First-principles data

GeS$_{2}$ in the amorphous state, one NH3 molecule, at one cell's bottleneck, in a ring of 9 Ge and 9 S atoms, centred 2.21 Å from the nearest atom of the undisturbed glass, closest contact N to Ge 2.17 Å | r²SCAN on r²SCAN+rVV10 geometries (remark: not checked against measurements; a learned potential made the glass; a lower path may be missing; the top is approximate, as no saddle converged) | bottleneck energy of the easiest permeation path through the glass, relative to the permeant in vacuum 0.06 eV | migration barrier from the lowest-energy site to the highest saddle point on the most favorable path through the glass 1.10 eV